When Rh3Pd2 [R-3m] is calculated with SevenNet-l3i5 (machine-learned potential), the formation energy per atom is 0.03 eV/atom.

We ran PBEsol on Ag2Cu4Pt [Imm2] and found that its formation energy per atom is 0.04 eV/atom.

When Ca2NiAu3Ga4 [P-4m2] is calculated with MACE-MPA-0 (machine-learned potential), the formation energy per atom is -0.53 eV/atom.

We ran r²SCAN on C$_{18}$H$_{16}$N$_2$O$_4$ [No. 2] (remark: doubtful: it includes the strain energy of another functional's geometry) and found that its formation energy per atom is -0.24 eV/atom.

When ZrCrIr6 [P4/mmm] is calculated with LDA, the formation energy per atom is -0.44 eV/atom.

When Zn7S5SeTe [R3m] is calculated with r²SCAN, the formation energy per atom is -0.56 eV/atom.

We ran optB88-vdW on Zr$_3$Ir$_2$RhGa$_3$ [No. 189] (remark: doubtful: it includes the strain energy of another functional's geometry) and found that its formation energy per atom is -0.86 eV/atom.

When 1T-NbS2 [P-3m1] is calculated with RPA@r²SCAN, the formation energy per atom is -1.19 eV/atom. In the lab, NbS2 (phase not stated) shows a formation enthalpy of -356 kJ/mol (298.15 K).

When LaTlTe$_2$ [No. 166] is calculated with optB88-vdW, the formation energy per atom is -1.19 eV/atom.

When SnGe$_4$Se$_5$ [No. 71] is calculated with PBEsol, the formation energy per atom is -0.28 eV/atom.

We ran HSE06 on Mg2HgSe2Te [Cm] and found that its formation energy per atom is -0.93 eV/atom.

When La$_4$SnSiGe$_4$ [No. 83] is calculated with optPBE-vdW, the formation energy per atom is -0.72 eV/atom.

We ran MACE-MPA-0 (machine-learned potential) on Mg$_2$Cd$_2$ZnS$_5$ [No. 8] and found that its formation energy per atom is -0.98 eV/atom.

We ran vdW-DF3-opt1 on CdHg$_5$S$_2$Te$_4$ [No. 156] (remark: doubtful: it includes the strain energy of another functional's geometry) and found that its formation energy per atom is -0.13 eV/atom.

When HfZr$_3$O$_8$ [No. 1] is calculated with AM05 (remark: doubtful: it includes the strain energy of another functional's geometry), the formation energy per atom is -3.42 eV/atom.

When Na$_2$CdGeSe$_3$Te [No. 8] is calculated with SOGGA, the formation energy per atom is -0.54 eV/atom.

When Fr$_3$RbAg$_4$ [No. 47] is calculated with PBEsol, the formation energy per atom is 0.25 eV/atom.

We ran PBEsol on UCoSn$_5$ [No. 123] and found that its formation energy per atom is -0.07 eV/atom.

We ran HSE06 on Zn$_3$Hg$_3$S$_5$Se [No. 1] (remark: doubtful: it includes the strain energy of another functional's geometry) and found that its formation energy per atom is -0.56 eV/atom.

We ran RPA@r²SCAN on Rh$_7$Ag [No. 225] and found that its formation energy per atom is 0.15 eV/atom.

When Ti5CuAl4 [P4/mmm] is calculated with SevenNet-l3i5 (machine-learned potential), the formation energy per atom is -0.37 eV/atom.

We ran HSE06 on La$_2$AuHgSi$_2$ [No. 187] (remark: doubtful: it includes the strain energy of another functional's geometry) and found that its formation energy per atom is -0.77 eV/atom.

When Mg$_2$Hf$_2$Mn [No. 139] is calculated with PBEsol, the formation energy per atom is -0.04 eV/atom.

We ran r²SCAN+rVV10 on Co$_3$Ni$_2$Si$_5$ [No. 123] and found that its formation energy per atom is -0.32 eV/atom.

When Ga4AlB3As8 [Pmm2] is calculated with r²SCAN, the formation energy per atom is -0.17 eV/atom.

We ran HSE06 on Al$_4$AsP$_3$S$_8$Se$_8$ [No. 5] (remark: doubtful: it includes the strain energy of another functional's geometry) and found that its formation energy per atom is -0.53 eV/atom.

We ran r²SCAN on YHfNi$_2$ [No. 123] and found that its formation energy per atom is -0.41 eV/atom.

We ran WC on Ni$_5$PbSi [No. 123] (remark: doubtful: it includes the strain energy of another functional's geometry) and found that its formation energy per atom is -0.15 eV/atom.

When Nb7Ni [R-3m] is calculated with SevenNet-l3i5 (machine-learned potential), the formation energy per atom is 0.06 eV/atom.

We ran r²SCAN on Au$_3$Ge [No. 59] (remark: doubtful: it relaxed to a cell whose proportions differ from the given one's by over 8%) and found that its formation energy per atom is 0.12 eV/atom.

We ran MS0 on CuCd$_2$InSe$_4$ [No. 121] and found that its formation energy per atom is -0.51 eV/atom.

We ran r²SCAN on KNaZnO$_2$ [No. 12] and found that its formation energy per atom is -1.50 eV/atom.